At the r2SCAN level, hexagonal Hf$_2$ZnN (space group P6$_3$/mmc, No. 194) shows a magnitude of the Zn quadrupole coupling constant of 33.8 MHz, a Zn NQR frequency ν$_{NQR}$ (highest line) of 10.1 MHz, a principal component of the electric field gradient at the nitrogen site of -0.34 ×10²¹ V/m², a N-site field-gradient asymmetry parameter of 0.00, a magnitude of the N quadrupole coupling constant of 0.167 MHz and a N NQR frequency ν$_{NQR}$ (highest line) of 0.125 MHz. According to r2SCAN+rVV10, hexagonal La$_6$RuBi$_2$ (space group P$\bar{6}$2m, No. 189) has a magnitude of the Bi quadrupole coupling constant of 48.9 MHz and a Bi NQR frequency ν$_{NQR}$ (highest line) of 7.58 MHz. According to r2SCAN+rVV10, triclinic C$_9$H$_{11}$BBrF$_4$FeO$_2$Sb (space group P$\bar{1}$, No. 2) has a magnitude of the Br quadrupole coupling constant of 351 MHz and a Br NQR frequency ν$_{NQR}$ (highest line) of 176 MHz. At the r2SCAN level, PdPt7Ge2Bi2 (space group I4/mmm) shows a magnitude of the Bi quadrupole coupling constant of 65.0 MHz and a Bi NQR frequency ν$_{NQR}$ (highest line) of 10.8 MHz. At the r2SCAN level, rhombohedral Ca$_3$Ta$_3$VN$_8$ (space group R$\bar{3}$m, No. 166) shows a magnitude of the Ta quadrupole coupling constant of 914 MHz, a Ta NQR frequency ν$_{NQR}$ (highest line) of 192 MHz, a principal component of the electric field gradient at the vanadium site of -5.75 ×10²¹ V/m², a V-site field-gradient asymmetry parameter of 0.46, a magnitude of the V quadrupole coupling constant of 7.23 MHz and a V NQR frequency ν$_{NQR}$ (highest line) of 1.52 MHz. According to r2SCAN, BaZnIn (space group P-6m2) has a magnitude of the Zn quadrupole coupling constant of 33.4 MHz, a Zn NQR frequency ν$_{NQR}$ (highest line) of 10.0 MHz, a principal component of the electric field gradient at the indium site of 15.5 ×10²¹ V/m², an In-site field-gradient asymmetry parameter of 0.00, a magnitude of the In quadrupole coupling constant of 289 MHz and an In NQR frequency ν$_{NQR}$ (highest line) of 48.1 MHz. According to r2SCAN, LaY2ScS4 (space group P2/m) has a magnitude of the Sc quadrupole coupling constant of 1.41 MHz and a Sc NQR frequency ν$_{NQR}$ (highest line) of 0.298 MHz. At the r2SCAN+U level, monoclinic Na$_2$CuZnF$_6$ (space group P2$_1$/c, No. 14) shows a magnitude of the Cu quadrupole coupling constant of 154 MHz, a Cu NQR frequency ν$_{NQR}$ (highest line) of 77.5 MHz, a principal component of the electric field gradient at the zinc site of 3.59 ×10²¹ V/m², a Zn-site field-gradient asymmetry parameter of 0.59, a magnitude of the Zn quadrupole coupling constant of 10.6 MHz and a Zn NQR frequency ν$_{NQR}$ (highest line) of 3.00 MHz. According to r2SCAN, tetragonal ordered Ti$_2$Ga$_{2.5}$Al$_{0.5}$ (space group P4/m, No. 83) has a magnitude of the Al quadrupole coupling constant of 10.8 MHz and an Al NQR frequency ν$_{NQR}$ (highest line) of 3.25 MHz. At the r2SCAN level, hexagonal BaNbS$_3$ (space group P6$_3$/mmc, No. 194) shows a magnitude of the Nb quadrupole coupling constant of 101 MHz, a Nb NQR frequency ν$_{NQR}$ (highest line) of 16.8 MHz, a principal component of the electric field gradient at the sulfur site of 0.50 ×10²¹ V/m², a S-site field-gradient asymmetry parameter of 0.29, a magnitude of the S quadrupole coupling constant of 0.840 MHz and a S NQR frequency ν$_{NQR}$ (highest line) of 0.426 MHz. According to r2SCAN, orthorhombic BaAg$_2$InSn (space group Imm2, No. 44) has a magnitude of the In quadrupole coupling constant of 91.5 MHz, an In NQR frequency ν$_{NQR}$ (highest line) of 15.2 MHz, a principal component of the electric field gradient at the tin site of 6.00 ×10²¹ V/m² and a Sn-site field-gradient asymmetry parameter of 0.49. According to r2SCAN, BaPd2GaSb (space group P4/nmm) has a magnitude of the Ga quadrupole coupling constant of 31.2 MHz, a Ga NQR frequency ν$_{NQR}$ (highest line) of 15.6 MHz, a principal component of the electric field gradient at the antimony site of 9.42 ×10²¹ V/m², a Sb-site field-gradient asymmetry parameter of 0.00, a magnitude of the Sb quadrupole coupling constant of 124 MHz and a Sb NQR frequency ν$_{NQR}$ (highest line) of 37.1 MHz.